DFT results

| formula | symmetry | system | functional | computed VBM–CBM gap [eV] |
|---|---|---|---|---|
| Pt₂OCl₂ | I4₁/amd | - | vdW-DF3-opt1 | 1.02 |
| Ta₂CSe₂ | C2/m | - | r²SCAN+D3(BJ)-ATM | 0.00 |
| CaHgO₂ | P6₃/mmc | (112̄0) slab, 8.9 Å thick film | SOGGA | 2.07 |
| CdPbTa2O7 | Imma | - | DFT-PBEsol | 2.23 |